Calculated properties

Within LAK on r²SCAN geometries, a Zn atom (neighbours O at 1.97, 1.97, 2.07 and 2.14 Å; H at 1.70 Å; nearest metal Zn at 2.87 Å; 1.7 Å from the defect) at interstitial H (charge 0; as H on metal; nearest metals Zn at 1.7 Å, Zn at 1.8 Å, Ga at 2.9 Å, Zn at 3.4 Å and Zn at 3.5 Å) in amorphous InGaZnO4 (cooled at 3 K/ps) (remark: a learned potential made the glass; the isotropic part lacks core polarization; this form is never the stable one in HSE06) is found to have an isotropic ⁶⁷Zn hyperfine coupling of -44.6 MHz, a principal ⁶⁷Zn hyperfine value (smallest in size) of -26.6 MHz, a principal ⁶⁷Zn hyperfine value (middle in size) of -43.1 MHz and a principal ⁶⁷Zn hyperfine value (largest in size) of -64.2 MHz.